Simulation summary

Formula; Symmetry; Case; Functional; Calculated energy band gap [eV]
monoclinic In2Ga2BAs5 (0 1 0) surface; Cm, no. 8; 5.9 Å film; HSE06; 0.67
monoclinic NbCr2Se6; C2/m, no. 12; freestanding sheet, 2 layers; HISS; 0.00
monoclinic Hf5TiRh8In2; P2/m, no. 10; -; HSE06; 0.00
tetragonal BaZnSe2 (1 0 1) surface; P4_2/m, no. 84; 4.3 Å film; HSE06; 3.02
monoclinic CsRb2LaF6 (0 1 0) surface; C2/m, no. 12; 14.0 Å film; HSEsol; 6.97
HfTi2Ge2; P4/mbm; (100) surface, 10.4 Å film; r2SCAN; 0.00
La8PtAu2; -; thin (110)-oriented layer, about 10 Å thick (on the ordered crystal's own axes), with Lu for the outermost La; HISS; 0.00
Y3RhGa3Sn2; -; (10-10) film, about 12 Å thick (on the ordered crystal's own axes), with Si for the outermost Sn; PBEsol; 0.00
monoclinic Ir2Sn3; C2/c, no. 15; -; r2SCAN; 0.00
Pt3NiAl5; P3m1; (11-20) surface, 6.2 Å film; HSE06; 0.00
orthorhombic Y6Rh5Ga; Immm, no. 71; -; HSE06; 0.00
HfPt2Se3Te3; Cm; -; HSE06+D3(BJ); 0.31